Within HSE06, an Al atom (bonded to 3 O at 1.70 to 1.81 Å and 1 N at 1.86 Å; bonded to the added N; 2.0 Å into the amorphous Al2O3 from the interface) at an O vacancy with added N (charge 0; spin moment 1 μB; 1.4 Å into the amorphous Al2O3 from the interface) in a stack of bilayer of a-Al₂O₃ on top of a-InGaZnO₄ (remark: one small model of the interface) is found to have an intrinsic-atomic-orbital (IAO) charge of Al (ground state) of 1.29 e.
An Al atom (bonded to 5 O at 1.85 to 1.91 Å; 2.4 Å from the defect's centre; 0.7 Å into the amorphous Al2O3 from the interface) at an O vacancy (charge +2; 0.4 Å into the amorphous Al2O3 from the interface) in a stack of bilayer of a-Al₂O₃ on top of a-In₃GaZn₂O₈ was studied in HSE06 (remark: one small model of the interface; includes a wider rearrangement of the stack), where its intrinsic-atomic-orbital (IAO) charge of Al (ground state) equals 1.27 e.
Within HSE06, an added Al atom (bonded to 4 O at 1.77 to 1.83 Å; 1.7 Å into the orthorhombic Hf0.5Zr0.5O2 from the interface) at an O vacancy with 2 Al in place of Hf and Zr beside it (charge 0; 1.1 Å into the orthorhombic Hf0.5Zr0.5O2 from the interface) in a stack of o-phase Hf₀.₅Zr₀.₅O₂(100) on an amorphous SiO₂ layer (remark: one small model of the interface; the alloy is an ordered stand-in) is found to have an intrinsic-atomic-orbital (IAO) charge of Al (ground state) of 1.28 e.